First-principles data

C49-TiSi₂, (110) surface plane, 10.3 Å thick layer by PW91 → work function 3.40 eV [experimental value: TiSi2 (Fddd): work function 3.95 eV]
NbAs in I41md, (110) surface, 6.1 Å film by LDA → work function 4.12 eV
TiTaSi₄ in F222, No. 22, (110) surface plane, 8.3 Å thick layer by AM05 → work function 3.98 eV
WMoSi4 in C2/m, (100) surface, 11.7 Å film by PBEsol → work function 4.52 eV
Heusler VMn₂Al in Fm-3m, No. 225, (110) surface plane, 4.1 Å thick layer by r2SCAN (remark: doubtful) → work function 4.53 eV
Mg₅Cd in C2/m, No. 12, (010) surface plane, 14.3 Å thick layer by PBE → work function 3.42 eV
NbP in I41md, (110) surface, 7.0 Å film by PBE → work function 3.94 eV
HfTe₂ in P-3m1, No. 164, 2D sheet, 3 layers thick by PBEsol → work function 4.79 eV